rutile stannic oxide (space group P4_2/mnm), point defect N_O, charge +2, spin 1/2, about C1 symmetry, nucleus: Sn with 6 O at 1.99 to 2.29 Å, 3.3 Å from the atom with the most spin
functional: HSE06
remark: this charge is never the stable one; the isotropic part lacks core polarization
Fermi contact term of the ¹¹⁹Sn hyperfine interaction: -80.1 MHz
A_dip(¹¹⁹Sn) (A∥ = A_iso + 2A_dip): -11.3 MHz

c-silicon, Ga_Si-Sn_Si pair, charge 0, spin 1/2, about C3v symmetry, nucleus: Sn with 3 Si at 2.53 Å and 1 Ga at 2.66 Å, part of the defect and with the most spin
functional: HSE06
remark: probably depends on the cell's size; the isotropic part lacks core polarization
Fermi contact term of the ¹¹⁹Sn hyperfine interaction: -167 MHz
A_dip(¹¹⁹Sn) (A∥ = A_iso + 2A_dip): -224 MHz